Computed values

Q: What does DFT (r2SCAN) give for MnFe2Al3 (Pmmm)?
A: The formation energy per atom is -0.3 eV atom⁻¹.